Calculated properties

Mo (Im-3m), cleavage through a sheet of Y on Mo sites in the (100) plane, 2.52 Y per nm² or 1 per 4 primitive cells of the plane, neutral cell, cut between atomic planes 1.58 Å apart
functional: r2SCAN+rVV10 on r2SCAN geometries
remark: not checked against measurements; r2SCAN probably overstates the clean faces' magnetism
change in unrelaxed cleavage energy per Y atom with respect to the pristine crystal: -2.78 eV
maximum traction under rigid separation (estimated at the r2SCAN peak-traction opening): 37.5 GPa
relative change in cohesive strength vs. the pure crystal (estimated at the r2SCAN peak-stress separation): -16.0 %